When NiTc$_{6}$Mo (P$\bar{6}$m2) is calculated with GGA-PBEsol, the bulk modulus K is 306 GPa. We ran r2SCAN+rVV10 on Ga$_{2}$Ir$_{2}$Mg (P$\bar{3}$m1) and found that its bulk modulus K is 158 GPa. We ran r²SCAN on InPF$_{6}$ (R$\bar{3}$) and found that its bulk modulus K is 19 GPa. We ran r2SCAN+U+rVV10 on KMnZrF7 (C2/m, no. 12) and found that its bulk modulus K is 54 GPa. We ran r2SCAN+U on CrIr2V3O12 (Imm2) and found that its bulk modulus K is 110 GPa. When In2SeS2 (P-3m1) is calculated with r2SCAN+rVV10, the bulk modulus K is 40 GPa. When MnCuO$_{3}$ (P$\bar{1}$) is calculated with r2SCAN+U, the bulk modulus K is 181 GPa. When MoScC$_{2}$ (R$\bar{3}$m) is calculated with r²SCAN, the bulk modulus K is 255 GPa. We ran r²SCAN on molybdenum trioxide (MoO$_{3}$) (P2$_{1}$) and found that its bulk modulus K is 33 GPa. We ran r²SCAN on Nb$_{2}$TaB$_{3}$O$_{12}$ (I4$_{1}$/amd) and found that its bulk modulus K is 286 GPa. We ran r²SCAN on Au$_{3}$Ag$_{2}$Rb (Cmmm) and found that its bulk modulus K is 70 GPa. We ran GGA-PBEsol on TaHfN (P4/nmm) and found that its bulk modulus K is 239 GPa.